First-principles data

Calculations on bis(ethylcyclopentadienyl)ruthenium on pristine tungsten (110) (molecular adsorption, coverage 0.88 nm⁻²) with r2SCAN+rVV10 (remark: partly dissociated, with a bond stretched by over 18%) yield a change in surface work function due to the adsorbate of -1.47 eV.
Calculations on Rh(CH2CHCH) on the Al-precovered (11.9 atoms nm⁻²), Al/Rh-terminated RhAl(110) surface (surface cell area 1.01 nm²) with rev-vdW-DF2 yield a ΔΦ (after minus before adsorption) of -0.43 eV and a highest harmonic vibrational frequency of the adsorbate of 2981 1/cm.
With rev-vdW-DF2, we obtain for N2H4 adsorbed on Ru(0001) with an O precoverage of 5.9 nm⁻² (surface cell area 1.02 nm²) a ΔΦ (after minus before adsorption) of -1.44 eV.